r2SCAN+rVV10 predicts that a free-standing (010) film of 6 cation layers cut from polar orthorhombic (Pca21) ZrO2 (polar axis c, 2×1 cell, bare, doped with 2 La for Zr and 1 O vacancy per 54 Å² cell, dopants in the outermost cation layer) (remark: not checked against measurements; includes a lasting rearrangement of the host) has a mean La ECoN of 5.55, a ⟨d_bond⟩ of La of 2.421 Å, an average q_Bader(La) of 2.16 e, a shortest interatomic distance d(La–La) of 4.66 Å, a minimum La–oxygen vacancy separation of 2.79 Å and a mean bond-vector change far from the dopant atoms of 0.02 Å. r2SCAN+rVV10 predicts that an unsupported ultrathin film of rutile-phase TiO2 (P42/mnm) consisting of 6 cation planes parallel to (110) (2×1, bare, 1 La for Ti and 1 interstitial H per cell (38 Å²), dopants in the cation layer just beneath the outermost one) (remark: not checked against measurements) has a mean La ECoN of 6.1, a ⟨d_bond⟩ of La of 2.386 Å, an average q_Bader(La) of 2.18 e, a minimum separation d_min between lanthanum and hydrogen atoms of 3.59 Å and a mean bond-vector change far from the dopant atoms of 0.02 Å. r2SCAN+rVV10 gives a free-standing HfO2 slab (parent phase: polar orthorhombic Pca21, orientation: (100), cation layers: 6) (Ps ∥ c, clean 1×2 surface supercell, 1 La_Hf and 1 F_O per 51 Å² cell, placed in the surface cation layer) (remark: not checked against measurements; the doped film is only metastable) a mean La ECoN of 3.8, a ⟨d_bond⟩ of La of 2.305 Å, an average q_Bader(La) of 2.20 e, an average cation coordination of F of 2, a ⟨d_bond⟩ of F of 2.290 Å and an average q_Bader(F) of -0.79 e.